Calculated properties

Crystal, Symmetry, Case, Theory, Electron affinity χ [eV]
CsCdTlCl6, P312, "(11-20) surface, 6.8 Å film", DFT (PBEsol), 5.2
cobaltite (CoAsS), -, "(010)-oriented surface, 16.5 Å thick film", HSEsol, 4.6
rhombohedral AlB3As4(11-20) surface, R3m, 3.5 Å thick film, SG4, 4.0
monoclinic ZrTeS4, P2/m, "sheet, layer count 1", HSE06+D3, 4.5
monoclinic WTi2CaO8(100) surface, C2/m, 10.5 Å thick film, hybrid DFT (HSE06), 4.6
orthorhombic ZnCd4S4Te(100) surface, Imm2, 8.3 Å thick film, DFT (LDA), 4.4
orthorhombic ZnMg2S2Se(110) surface, Cmc21, 6.0 Å thick film, vdW-DF-cx, 3.1
monoclinic ZnSnCdO3(010) surface, P21/m, 8.8 Å thick film, hybrid DFT (HSE06), 3.8
hexagonal LuCsTe2(11-20) surface, P63/mmc, 6.6 Å thick film, hybrid DFT (HSE06), 2.3
tetragonal MgCaSi2P4(100) surface, I-4, 6.3 Å thick film, hybrid DFT (HSE06), 5.4
rhombohedral MnLa2MgO6(11-20) surface, R-3, 5.5 Å thick film, r²SCAN+rVV10, 4.2
orthorhombic GaInSc3N5(010) surface, Imm2, 9.0 Å thick film, DFT (r2SCAN), 2.8
Sr2Au2PAs, P-6m2, "(11-20) surface, 4.4 Å film", DFT (r2SCAN), 2.8
tetragonal AgBa2SbO6(100) surface, I4/m, 11.2 Å thick film, r²SCAN+D4, 5.4
tetragonal Ge2Si(101) surface, I41/amd, "d_slab = 11.6 Å, hydrogen termination", AM05, 3.2
monoclinic ZnCd2SeTe2(010) surface, Cm, 4.4 Å thick film, hybrid DFT (HSE06), 3.1